Simulation summary

Q: What does r²SCAN give for Be3(AsO4)2·2H2O (No. 15)?
A: The elastic stiffness constant C11 is 99.1 GPa, the elastic stiffness constant C12 is 13.4 GPa, the elastic stiffness constant C13 is 41.5 GPa, the elastic stiffness constant C22 is 109 GPa, the elastic stiffness constant C23 is 16.0 GPa and the elastic stiffness constant C33 is 122 GPa.

Q: What does r2SCAN+rVV10 give for IrCs2Br6 (No. 225)?
A: The closest Ir–Br contact distance is 2.49 Å and the closest Cs–Br contact distance is 3.73 Å.

Q: What does r²SCAN give for Ru2CaB6 (No. 71)?
A: The average Ca Bader charge is 1.41 e, the average Ru Bader charge is 0.10 e and the average B Bader charge is -0.27 e.

Task: estimate the r2SCAN shifted to the HSE06 gap with spin–orbit coupling result for BiCa2KCl8 (No. 10).
Answer: RI at 589 nm (24° from the c axis) 1.87, refractive index n_b at 589 nm 1.89 and refractive index at 589 nm in a direction 24° from the a axis 1.89